Computed values

Q: What does r2SCAN+rVV10 with HSE06 band edges give for Sb on Se's site in CsAs2Se3 (Pnma) (site 4c at 0.09 0.25 0.59)?
A: The transition level above valence band (+2/+1) is 0.39 eV, the transition level below conduction band (+2/+1) is 1.68 eV, the transition level above valence band (+1/0) is 0.79 eV, the transition level below conduction band (+1/0) is 1.28 eV, the transition level above valence band (0/-1) is 0.84 eV and the transition level below conduction band (0/-1) is 1.23 eV.